Computed values

beta-Si₃N₄, C–vacancy defect pair (C_Si–V_Si), charge 0, spin 1, about C1 symmetry, nucleus: N with 2 Si at 1.63 to 1.64 Å, 2.97 Å from the atom with the most spin
functional: DD-PBE0 on HSE06 geometries
remark: the ground state is unsure
isotropic ¹⁴N hyperfine coupling a: 7.31 MHz
axial ¹⁴N hyperfine coupling b (A∥ = a + 2b): 2.03 MHz
quadrupole coupling eQVzz/h of ¹⁴N: -0.96 MHz
net spin on the atom (in its Voronoi cell): 0.084 electrons